Computed values

compound	space group	system	functional	result
hexagonal Sc₂InSe	P6₃/mmc, hexagonal	-	DFT-PBEsol	energy of formation -1.05 eV/atom
tetragonal GdCuSi	P4/nmm, tetragonal	-	DFT-r2SCAN	volume 18.6 Å³/atom
monoclinic Rb₂K₂AgAuAs₂	Pm, monoclinic	in the Rb₂K₂AgAuP₂ lattice	revM11	theoretical band gap 5.70 eV
tetragonal TaRhAu	I4mm, tetragonal	-	DFT-HSE06	density of states within about 0.2 eV of the Fermi level 0.411 states/eV per atom; mean Fermi velocity 4.759 10⁵ m/s